DFT results

According to r2SCAN meta-GGA, YSiGeNbS8 [I-4m2, tetragonal] has a calculated band gap of 0.92 eV.

According to MACE-MPA-0 (machine-learned potential), Al2ScInN4 [P2/m] (remark: without LO-TO splitting) has a highest zone-center phonon of 612 cm-1.